First-principles data

With GFN1-xTB (tight binding), we obtain for Ga substituting for Si (site 4 of 5) in SnSi5Ge6 [Pm] (1 in 10) a computed largest eigenvalue gap in the neighborhood of the Fermi level of 0.250 eV and a computed E_gap (HOMO-LUMO) of 0.000 eV.
Calculations on Sb2 Se5 Sn2 [Cm, no. 8] with rSCAN yield a computed band gap E_g of 0.00 eV.
With LDA, we obtain for a (0001) film of VSi2 (about 10 Å thick) a net spin moment of 0.11 Bohr magnetons per atom.
Calculations on laitakarite (Bi4Se3) with PBE+D3 yield a computed E_gap (HOMO-LUMO) of 0.088 eV.
Calculations on a two-dimensional (2D) nanosheet of In2 S1 Se1 [R3m, no. 160] (4-layer slab) with PBE+D3(BJ) (remark: doubtful) yield an EA of 5.15 eV.
Calculations on defect chalcopyrite zinc gallium telluride with PBE (remark: doubtful) yield an orientationally averaged electronic relative permittivity ε_r,∞ of 10.57 and a long-wavelength refractive index n_∞ averaged over polarisation directions of 3.251.
With HSE06@PBE, we obtain for Ag1 Cd1 O4 P1 [Cmcm, no. 63] a computed band gap E_g of 2.73 eV.
With LDA+SOC, we obtain for a two-dimensional (2D) nanosheet of S4 Ta1 W1 a vacuum work function of 6.10 eV.